formula & system & theory & remark & isotropic part of the ²⁹Si hyperfine tensor [MHz] & b(²⁹Si) (A∥ = a + 2b) [MHz] \\
\hline
c-silicon & In–Au complex ($\mathrm{In_{Si}}$–$\mathrm{Au_{Si}}$), charge -1, spin 1/2, about Cs symmetry, nucleus: Si with 3 Si at 2.32 to 2.35 Å and 1 Au at 2.35 Å, 4.13 Å from the atom with the most spin & HSE & rough, as it's sensitive to the k-mesh; the isotropic part lacks core polarization & 25.1 & 1.15 \\